First-principles data

HSE06 on r2SCAN geometries run on amorphous InGaZnO4 cooled from the melt at 270 K/ps, In atom (bonded to 5 O; 3.77 Å from the defect) at an O vacancy (charge +2; the missing O was bonded to 2 In and 1 Ga; nearest metals In at 2.6 Å, In at 2.6 Å, Zn at 2.8 Å, In at 2.9 Å and Ga at 3.1 Å) (remark: such values missed their lab check, which had only other elements; a learned potential made the glass) finished: ¹¹⁵In quadrupolar coupling constant C_Q = 111 MHz